Calculated properties

disordered RuO2 layer on Ru(0001), with 3.8 OH per nm² (a model of ruthenium's native oxide), reaction Ru(EtCp)2 → C14H17Ru* + H* (by C-H scission; Ru(EtCp)2 = bis(ethylcyclopentadienyl)ruthenium) at a full inhibitor layer of acetylacetone (enol) (bound by Hacac + OH* → C5H7O2* + H2O; 2.5 per nm²), less one molecule per cell,, 1.57 nm² cell
functional: r²SCAN+rVV10
remark: one patch of a glass that a learned potential made
reacting H–O bond distance at the saddle point: 1.17 Å
reacting C–H bond distance at the saddle point: 1.57 Å
reacting C–Ru bond distance at the saddle point: 2.14 Å

bare Cu(111), reaction Ru(dmpd)2 → Ru(dmpd)* + dmpd* (Ru(dmpd)2 = bis(2,4-dimethylpentadienyl)ruthenium) at a full inhibitor layer of aniline (bound by aniline → C6H6N* + ½ H2; 5.4 per nm²), less one molecule per cell,, 1.48 nm² cell, gas at 10 Pa
functional: transition-state theory on optB88-vdW//r²SCAN+rVV10
remark: not checked against measurements; a surface atom is drawn up, over an unknown barrier; from a constrained structure, not a true saddle; the final products' energy is unknown; the inhibitors move aside, over an unknown barrier; with estimated vibrations
base-10 logarithm of the per-site net rate in s⁻¹ at 150 °C, assuming no competing reactions: -29.6
base-10 logarithm of the per-site net rate in s⁻¹ at 250 °C, assuming no competing reactions: -24.1
base-10 logarithm of the per-site net rate in s⁻¹ at 350 °C, assuming no competing reactions: -20.3

a-SiO2 (4.1 OH/nm²) bearing O-Co(C5H5)* formed by O-H* + Cp2Co → O-Co(C5H5)* + CpH, reaction Co(C5H5)* + H2 → CoH(C5H5)* + H* (with that H on an atom that held the fragment), 1.45 nm² cell, gas at 10 Pa
functional: transition-state theory on HSE06-D3(BJ)//r²SCAN+rVV10
remark: not checked against measurements; a spin crossing wasn't calculated; an unconfirmed saddle; one patch of a glass that a learned potential made; the precursor's own reaction is doubtful; the product can fall back, so it assumes a further step that takes 1 s; the slab has a lower form; with estimated vibrations
base-10 logarithm of the per-site net rate in s⁻¹ at 150 °C, assuming no competing reactions: -21.8
base-10 logarithm of the per-site net rate in s⁻¹ at 250 °C, assuming no competing reactions: -20.1
base-10 logarithm of the per-site net rate in s⁻¹ at 350 °C, assuming no competing reactions: -18.9
base-10 logarithm of the per-site net rate in s⁻¹ at 450 °C, assuming no competing reactions: -18.1

Si0.5Ge0.5(100)-(2×1), with one H on each dimer atom, reaction Ge-H* + SiCl4 → Ge-Cl* + SiHCl3, 1.22 nm² cell, gas at 10 Pa
functional: transition-state theory on rev-vdW-DF2//r²SCAN+rVV10
remark: this method missed its lab check on sticking probabilities; one random arrangement of the alloy
base-10 logarithm of the per-site net rate in s⁻¹ at 150 °C, assuming no competing reactions: -13.2
base-10 logarithm of the per-site net rate in s⁻¹ at 250 °C, assuming no competing reactions: -10.6
base-10 logarithm of the per-site net rate in s⁻¹ at 350 °C, assuming no competing reactions: -8.8
base-10 logarithm of the per-site net rate in s⁻¹ at 450 °C, assuming no competing reactions: -7.4

amorphous Al2O3 with 7.2 F per nm², reaction Hf(NEtMe)4 → Hf(NEtMe)3* + NEtMe* (Hf(NEtMe)4 = tetrakis(ethylmethylamido)hafnium), 2.22 nm² cell, gas at 10 Pa
functional: transition-state theory on ωB97M-V//r²SCAN+rVV10
remark: r2SCAN+rVV10 missed its lab check on sticking probabilities; includes a rearrangement of the surface; one patch of a glass that a learned potential made; the slab has a lower form
base-10 logarithm of the per-site net rate in s⁻¹ at 150 °C, assuming no competing reactions: 2.0
base-10 logarithm of the per-site net rate in s⁻¹ at 250 °C, assuming no competing reactions: 3.8
base-10 logarithm of the per-site net rate in s⁻¹ at 350 °C, assuming no competing reactions: 4.0
base-10 logarithm of the per-site net rate in s⁻¹ at 450 °C, assuming no competing reactions: 4.0

clean TiN (100) facet, reaction MoCl5 → MoCl4* + Cl* at a full inhibitor layer of benzenethiol (bound by PhSH → C6H5S* + ½ H2; 2.8 per nm²), 1.78 nm² cell
functional: rev-vdW-DF2//r²SCAN+rVV10
remark: not checked against measurements; the inhibitors move aside, over an unknown barrier
ΔEr for forming the adsorbed products from the non-interacting reactants: -2.48 eV

amorphous HfO2 surface bearing 6.7 OH groups per nm², reaction O-H* + HfCp(OMe)3 → O-Hf(C5H5)(OMe)2* + MeOH (HfCp(OMe)3 = (cyclopentadienyl)trimethoxohafnium) at a full inhibitor layer of aniline (bound by aniline + OH* → C6H6N* + H2O; 4.2 per nm²), 1.19 nm² cell
functional: r²SCAN+rVV10
remark: a surface atom is drawn up, over an unknown barrier; an unconfirmed saddle; one patch of a glass that a learned potential made
net Bader charge of the reacting H atom at the TS: 0.62 e
net Bader charge of the reacting Hf atom at the TS: 2.53 e

clean (001) surface of C54-type TiSi2, reaction Si(nPr)(OMe)3 → C6H15O3Si* + H* (by C-H scission; Si(nPr)(OMe)3 = trimethoxy(propyl)silane), 1.57 nm² cell, gas at 10 Pa
functional: transition-state theory on optB88-vdW//r²SCAN+rVV10
remark: r2SCAN+rVV10 missed its lab check on sticking probabilities; a lower, reacted state exists; the slab has a lower form
log kb (base 10, backward reaction, s⁻¹) at 250 °C: 11.3
log10 of the reaction probability per surface collision at 250 °C: 0.0

tungsten (110) surface with an ordered (2×1) oxygen adlayer in three-fold hollows at half-monolayer coverage, reaction Hf(NMe2)4 → C8H23HfN4* + H* (by C-H scission, on the surface's metal atoms; Hf(NMe2)4 = tetrakis(dimethylamido)hafnium) at a full inhibitor layer of aniline (bound by aniline → C6H6N* + ½ H2; 3.5 per nm²), less one molecule per cell,, 1.70 nm² cell
functional: rev-vdW-DF2//r²SCAN+rVV10
remark: not checked against measurements
transition-state energy relative to the separated reactants: -0.46 eV
transition-state energy relative to the adsorbed state: 0.44 eV
ETS(inhibited) − ETS(uninhibited), each at its best site: 1.44 eV

amorphous MoO3 with 4.1 OH per nm² (a model of molybdenum's native oxide), carrying the product of Ru(dmbd)(CO)3 → Ru(dmbd)(CO)2* + CO, reaction Ru(dmbd)(CO)2* + H2 → RuH(dmbd)(CO)2* + H* (with that H on an atom that held the fragment), 1.46 nm² cell
functional: HSE06-D3(BJ)//r²SCAN+rVV10
remark: not checked against measurements; a structure isn't fully relaxed; from a constrained structure, not a true saddle; its electronic state is in doubt; one patch of a glass that a learned potential made; the precursor's own reaction is doubtful; the reference surface relaxed to a lower form
transition-state energy relative to the separated reactants: 0.56 eV

bare Ru(0001) slab, reaction Hf(MeCp)2Me(OMe) → C14H19HfO* + H* (by C-H scission; Hf(MeCp)2Me(OMe) = methoxo(methyl)bis(methylcyclopentadienyl)hafnium), 1.01 nm² cell, gas at 10 Pa
functional: transition-state theory on optB88-vdW//r²SCAN+rVV10
remark: r2SCAN+rVV10 missed its lab check on sticking probabilities; crowded by its periodic images; other bonds change too; the adsorbed molecule has a nearly broken bond
base-10 logarithm of the per-site net rate in s⁻¹ at 150 °C, assuming no competing reactions: 4.1
base-10 logarithm of the per-site net rate in s⁻¹ at 250 °C, assuming no competing reactions: 4.1
base-10 logarithm of the per-site net rate in s⁻¹ at 350 °C, assuming no competing reactions: 4.0
base-10 logarithm of the per-site net rate in s⁻¹ at 450 °C, assuming no competing reactions: 4.0

NH2- and H-passivated Si(100)-(2×1) with one of each on every dimer and the NH2 groups lined up on a single side of the row, reaction Si-H* + MoCl5 → Si-Cl* + MoHCl4 at a full inhibitor layer of butanethiol (bound by BuSH + NH2* → C4H9S* + NH3; 3.4 per nm²), less one molecule per cell,, 1.18 nm² cell
functional: r²SCAN+rVV10
remark: not checked against measurements
ΔEr for forming the adsorbed products from the non-interacting reactants: -0.88 eV
reaction energy from the separated reactants to the separated products: -0.14 eV